Task: estimate the DFT-HSE06 result for Hf2Co2In (P4/mbm).
Answer: density of states within about 0.2 eV of the Fermi level 0.402 states/eV per atom

Q: What does DFT-HSE06 give for the (11-20) surface of Nb2CN (P3m1) (7.7 Å film)?
A: The density of states within about 0.2 eV of the Fermi level is 0.334 states/eV per atom.